Simulation summary

| formula | space group | method | remark | formation enthalpy [eV atom⁻¹] |
|---|---|---|---|---|
| PtNi₃Si₄ | R3 | MACE-MPA-0 (machine-learned potential) | - | -0.43 |
| Ta₃Nb₃C₂B₄ | P3̄m1 | MACE-MPA-0 (machine-learned potential) | - | -0.61 |
| HfZrO₄ (HZO) | I4₁/a | DFT-PBE | - | -3.41 |
| Li₂NiTiS₄ | P2/m | DFT-PBE | doubtful: it includes the strain energy of another functional's geometry | -1.03 |
| As₂SbTe₂S | P3̄m1 | DFT (LDA) | - | 0.07 |
| Rb₂Cu₂SeTe | P4mm | DFT-PBEsol | - | -0.51 |
| LaScO₃ (lanthanum scandate) | C2/m | MACE-MPA-0 (machine-learned potential) | - | -3.65 |
| CaGa₂Se₄ (calcium selenogallate) | I4̄ | PBE+D3 | doubtful: it includes the strain energy of another functional's geometry | -0.99 |